gaseous SbMe2(NiPr2)⁺ (doublet, cation of: (diisopropylamido)dimethylantimony) was studied in ωB97X-D3(BJ) (remark: the ion is at best metastable), where its Hirshfeld charge of the antimony atom equals 0.47 e, its q$_{Hirshfeld}$ per Me ligand equals 0.00 e, its Hirshfeld charge of the NiPr₂ ligand equals 0.54 e, its Hirshfeld ρ$_s$(Sb) equals 0.01, its Hirshfeld ρ$_s$ per Me ligand equals 0.02 and its Hirshfeld spin population on the N(iPr)2 ligand equals 0.96.
Within ωB97X-D3(BJ), gaseous SbMe2(OSiMe3) (name: dimethyl(trimethylsiloxo)antimony) is found to have a Hirshfeld charge of the antimony atom of 0.40 e, a q$_{Hirshfeld}$ per Me ligand of -0.07 e and a net Hirshfeld charge on the Me3SiO ligand of -0.25 e.